Crystal	Space group	Functional	Remark	Average electron effective mass [m_0]
ScGaAl2N4	P2/m	DFT (r2SCAN)	-	0.31
Mg5S2Te3	I-4m2	PBEsol+D3(BJ)	-	0.20
PbSn4SeTe4	I4mm	DFT (PBEsol)	doubtful: the gap is so narrow that the bands may be inverted	0.18
Cd4S2SeTe	Amm2	DFT (PBEsol)	doubtful: the gap is so narrow that the bands may be inverted	0.06
MgYNS	P4/mmm	DFT (r2SCAN)	-	0.34
In2Ga2S3Se	Cm	optB88-vdW	-	0.15
NaLiBe2P2	P-3m1	DFT (PBEsol)	-	0.40
ZrSn3S8	R-3m	DFT (r2SCAN)	-	0.46
Ag2TeI6	R-3	r2SCAN+D3(BJ)	-	1.53
NaRbTe	F-43m	WC	-	0.26
Al7P6As	R3m	DFT (PBEsol)	-	0.32
KNaCa2F2Br4	Amm2	r2SCAN+D4	-	0.40
Co4As2P2SeS3	P1	DFT (r2SCAN)	-	3.38
IrGaS	Pmn21	hybrid DFT (HSE06)	doubtful	0.56
PbPtWO6	P312	mBJ	-	1.48
Na2CdSiSeTe3	Cm	DFT (PBEsol)	-	0.16